rhombohedral B2InLuO6 (space group #148)
functional: OFR2
formation energy: -2.6 eV per atom

LaRhSi2 (space group R-3m)
functional: r2SCAN+rVV10
density of states within about 0.2 eV of the Fermi level: 0.403 states/eV per atom
mean Fermi velocity: 4.638 10⁵ m/s

tetragonal BiCa2Cs2Sb (space group #99)
functional: SCAN
mean electron effective mass: 0.21 electron masses

HfTiN (space group Cmmm)
functional: DFT-r2SCAN
density: 9.635 g/cm³
mean distance to the nearest neighbour: 2.132 Å
mean distance from Ti to its 3 nearest neighbours: 2.103 Å
mean distance from Hf to its 3 nearest neighbours: 2.212 Å

SrNiMnZn (space group R3m)
functional: DFT-PBEsol
volume: 20 Å³ per atom

tetragonal Nb-Fe-Pt-Sn compound Nb2FePtSn2 (space group #122), +3% biaxial strain in the (100) plane
functional: DFT-HSE06
calculated band gap: 1.0 eV

HgSe (space group P42/mnm), on the lattice of HgS
functional: MS0
calculated band gap: 0.0 eV
experimental value: unstrained HgSe (F-43m): band gap 0.0 eV (zero-gap material)

triclinic Y3ScS8 (yttrium scandium sulfide) (space group #1)
functional: DFT-PBEsol
longitudinal speed of sound in a polycrystal: 5.726 km/s
transverse speed of sound in a polycrystal: 2.927 km/s
elastic Debye temperature: 351.9 K

tetragonal KAlS2 (potassium aluminum sulfide) (space group #119)
functional: B3PW91
calculated smallest direct gap: 4.434 eV

cubic Nb-Mo-Sn compound Nb6MoSn (space group #200)
functional: DFT-PBEsol
remark: without LO-TO splitting
highest zone-center phonon frequency: 256 cm⁻¹

VAu3 (space group Pm-3m)
functional: DFT-HSE06
net magnetic moment: 0.8 μB per atom

monoclinic Sr2BaPbS4 (strontium barium lead sulfide) (space group #10)
functional: DFT-HSE06
calculated band gap: 3.2 eV

monoclinic NaLiZrSe3 (sodium lithium zirconium selenide) (space group #12), -1.6% biaxial strain in the (001) plane
functional: DFT-HSE06
lattice constant a: 6.750 Å
lattice constant b: 11.49 Å
lattice constant c: 7.115 Å
density: 4.524 g/cm³
mean distance to the nearest neighbour: 2.724 Å
shortest distance from Se to its first shell of neighbours: 2.675 Å

trigonal AsB3GaN3 (space group #156)
functional: DFT-HSE06
remark: doubtful
calculated band gap: 0.5 eV

MoRh2 (space group Cmcm)
functional: DFT-r2SCAN
electron-phonon coupling constant λ: 0.505
electrons' mean free path at 300 K: 4.579 nm

orthorhombic Ti-Pd-Li-Ag compound Ti2Pd2LiAg (space group #38)
functional: DFT-PBEsol
lowest optical phonon at the zone centre (negative if imaginary): -40.37 cm⁻¹